First-principles data

baddeleyite-type HfO₂, pair made of O-site C and Hf-site Sc (C(O)–Sc(Hf)), charge +2, spin 1/2, on the O site with 3 Hf at a mean 2.08 Å, about C1 symmetry, nucleus: Hf with 6 O at 2.07 to 2.20 Å and 1 C at 2.29 Å, 2.29 Å from the atom with the most spin | PBEsol on HSE06 geometries (remark: the isotropic part lacks core polarization) | ¹⁷⁷Hf Fermi contact hyperfine interaction 30.3 MHz | axial part (A∥ − A_iso)/2 of the ¹⁷⁷Hf hyperfine tensor 11.2 MHz